DFT results

FeCoPtNi intermetallic (P2/m, no. 10) by DFT (PBEsol) → density of states within about 0.4 eV of the Fermi level 0.977 states/eV per atom, spin polarisation near the Fermi level -48.16 %, largest spin moment on one atom 2.848 μB
lanthanum copper germanide (LaCu2Ge2) (I4/mmm, no. 139), neutral lanthanum vacancy (V_La), supercell of 25 atoms by DFT-LDA → density of states within about 0.4 eV of the Fermi level 0.348 states/eV per atom
TaSi4C5 (R3m) by AM05 → density of states within about 0.4 eV of the Fermi level 0.214 states/eV per atom
PbSiGe2 (Cm, no. 8) by RPBE → density of states within about 0.4 eV of the Fermi level 0.143 states/eV per atom
ordered W0.5Mo0.5N (P3m1, no. 156), neutral molybdenum vacancy (V_Mo) (site 2 of 2), supercell of 32 atoms by DFT (PBE) → density of states within about 0.4 eV of the Fermi level 0.370 states/eV per atom
tungsten zirconium selenide (WZr3Se8) (Pmm2, no. 25) by rev-vdW-DF2 → density of states within about 0.4 eV of the Fermi level 0.493 states/eV per atom
SnGeSe4 (P2/m), Sb substituting for Se (next to 2 Ge and 1 Sn), 1 in 16 by DFT-LDA → density of states within about 0.4 eV of the Fermi level 0.299 states/eV per atom
vanadium tungsten nitride (VWN2) (Imm2, no. 44) by DFT (PBEsol) → density of states within about 0.4 eV of the Fermi level 0.476 states/eV per atom
NbWSSe3 (P3m1, no. 156), arsenic substituting for sulfur (As_S), 1-in-4 replacement by DFT (PBE) → density of states within about 0.4 eV of the Fermi level 0.482 states/eV per atom
Fe (Fm-3m) by DFT (PBEsol) (remark: doubtful) → density of states within about 0.4 eV of the Fermi level 1.622 states/eV per atom, shear modulus (Hill average) 196.5 GPa, Young's modulus (Hill average) 489.3 GPa, elastic constant C11 478.4 GPa, elastic constant C12 240.9 GPa, elastic constant C44 275.3 GPa; vs measured: Fe (Im-3m): shear modulus 80.26 GPa (298 K, 99.9% Fe), Young's modulus 210 GPa (99% Fe)
Sr5Al9 (R-3m) by LAK → density of states within about 0.4 eV of the Fermi level 0.392 states/eV per atom
AuCu2Sn intermetallic (Amm2, no. 38), neutral gold vacancy (V_Au), supercell of 32 atoms by DFT (PBE) → density of states within about 0.4 eV of the Fermi level 0.318 states/eV per atom